Within r2SCAN+rVV10, PdTeO3 (P21/m) (-0.5% biaxial strain in the (001) plane) is found to have a volume per atom of 15.0 A^3/atom.

Within HSE03+SOC, TiTa3C2P2 (P3m1) (on the lattice of TiV3C2P2) is found to have a calculated VBM–CBM gap of 0.00 eV.

Within DFT (r2SCAN), SrBaZnN2 (I4mm) (remark: doubtful: two programs disagree under PBEsol) is found to have a conduction-band effective mass of 0.76 m_0.

Cs2CaCdBi2 (P-4m2) was studied in N12, where its E_f equals -0.43 eV/atom.